| compound | system | functional | remark | result |
|---|---|---|---|---|
| Al in place of one Rh atom 2.3 Å below the Al/Rh-terminated RhAl(110) surface | - | rev-vdW-DF2 | - | vertical offset of Al above the highest atoms of the clean substrate -1.92 Å; off-site displacement of Al 0.33 Å; minimum Al–Rh interatomic distance 2.59 Å; d(Al–nearest Al) 2.68 Å; Al Bader charge 1.14 e; maximal displacement magnitude among host atoms 0.37 Å |
| [Cu(NO3)(OH)]⁻ dissolved in water | linear, singlet, ligand bound by 1 O; ligand, in any protonation state: nitrate | B3LYP-D4/C-PCM with no outer waters | - | length of the O–H bond to the most positive H atom 0.969 Å; ZPE 72.4 kJ/mol; co-ordination number of the copper centre 2 |
| amorphous In-Ga oxide (In:Ga = 3:1) | In atom (neighbours O at 2.09, 2.15, 2.17, 2.24 and 2.39 Å; H at 1.82 Å; nearest metal In at 3.20 Å; 1.82 Å from the defect) at interstitial H (charge -1; as H on metal; nearest metals In at 1.8 Å, In at 1.9 Å, Ga at 2.8 Å, Ga at 3.0 Å and Ga at 3.7 Å) | r2SCAN ΔSCF | not checked against measurements; a learned potential made the glass; usually not the lowest form at this charge; without the cell's charged background, about 0.2 eV higher per unit of positive charge | In 3d XPS binding energy shift vs. the mean over In atoms in the defect-free film -0.45 eV |
| amorphous Si2N2O with 1.7 NH2, 3.4 OH and 3.4 NH per nm² | reaction N-H* + SiHCl3 → N-SiHCl2* + HCl, 1.18 nm² cell | HSE06-D3(BJ)//r2SCAN+rVV10 | r2SCAN+rVV10 missed its lab check on barriers; includes a surface proton's move; its edge-sharing tetrahedra may be unusually reactive; one patch of a glass that a learned potential made; the slab has a lower form | activation energy E_a referenced to the adsorbed state 0.57 eV |
| bare Si(100), with buckled dimers (p(2×2)) | one impact of a neutral 12 eV H atom, incident along the normal, aimed at a point 0.1 Å from the middle of the widest gap between the top atoms, on a line that passes 2.00 Å from Si 1.4 Å below the top and 0.10 Å from Si 2.7 Å below the top, slab at 0 K, depths below the host's highest atom, negative above it | r2SCAN molecular dynamics | one trajectory, not a mean | projectile's kinetic energy 0.2 fs into the simulation 12.17 eV; projectile's kinetic energy 1.5 fs into the simulation 12.23 eV; projectile's kinetic energy 2.8 fs into the simulation 12.36 eV; projectile's kinetic energy 4.1 fs into the simulation 12.56 eV; projectile's kinetic energy 5.4 fs into the simulation 8.11 eV; projectile's kinetic energy 6.4 fs into the simulation 0.28 eV |
| an isolated pair of neutral C and Au atoms | lowest electronic state found, spin-unrestricted | scalar-relativistic r2SCAN | - | 2M_S at R = 1.1 Å 1; 2M_S at R = 1.2 Å 1; 2M_S at R = 1.3 Å 1; 2M_S at R = 1.4 Å 1; 2M_S at R = 1.5 Å 1; 2M_S at R = 1.6 Å 1 |
| etch reaction of SiH2(SiH3)-SiH3 with NH4⁺/F⁻ (silicon cluster model, Si-Si bond breaking, aqueous) | associative reaction path, 1 M etchant as a preformed complex, 3 added explicit waters | PBE0-D3(BJ)/SMD//B3LYP-D4 | this method missed its lab check | Gibbs free energy barrier at 25 °C (largest rise from the reactants or any preceding minimum) 115.7 kJ/mol; log10 of the reaction rate per bond in 1/s from the Eyring equation at 25 °C with the preassociated etchant complex at 1 M -7.5 |
| PH3 surface species on a NiSi2(111) slab with silicon termination | - | detailed balance with unit sticking on r2SCAN+rVV10//rev-vdW-DF2 | the same calculation in rev-vdW-DF2 missed its lab check on binding energies | log10 of the thermal desorption rate constant k_des in s⁻¹ at 200 °C 10.4; log10 of the thermal desorption rate constant k_des in s⁻¹ at 300 °C 11.2; log10 of the thermal desorption rate constant k_des in s⁻¹ at 400 °C 11.7 |
| gaseous AlMe2(OCH2CF3) | name: dimethyl(2,2,2-trifluoroethoxo)aluminium | binary-encounter-Bethe (BEB) theory on Hartree-Fock orbitals with an ωB97M-V threshold | not checked against measurements | maximum total electron-impact ionization cross section 15.8 Å²; position of the maximum in the electron ionisation cross-section 89 eV |
| the gas-phase dissociative ionization e⁻ + In(C5Me5)Me2 → In(C5Me5)Me + CH3⁺ + 2 e⁻ | - | r2SCAN-D4//ωB97X-D3(BJ) | not checked against measurements | thermochemical threshold at 0 K 12.30 eV |
| fully oxygen-covered TiN(111), with the O adatoms extending the N sublattice and a third of them carrying H | Si atom (in C3H9Si; bonded to 3 C, and to O of the surface) of the adsorbed product of the step O-H* + SiMe3(NMe2) → O-SiMe3* + HNMe2, adsorption density 1.08 nm⁻² | RPBE ΔSCF on r2SCAN+rVV10 geometries | not checked against measurements; an idealized termination; the product may have lower forms; the hole is probably overscreened in this small cell | core-level Si 2p3/2 binding-energy shift (relative to Si bonded to N and 3 C in gaseous SiMe3(NMe2), after adding the adsorbate-free surface's work function) -1.27 eV |
| amorphous InGaZnO4 | In atom (bonded to 5 O; to 6 O without the defect; 3.76 Å from the defect) at an O vacancy holding one H (charge -1; as H on metal; the missing O was bonded to 3 In and 1 Ga; nearest metals In at 2.1 Å, In at 2.3 Å, Ga at 2.4 Å, In at 2.6 Å and Ga at 3.7 Å) | LAK on r2SCAN geometries | such values missed their lab check, which had only other elements; a learned potential made the glass; metals trap two of the electrons, and in HSE06 such forms are almost never as stable as charge +1 | ¹¹⁵In NMR quadrupolar coupling parameter C_Q 135 MHz |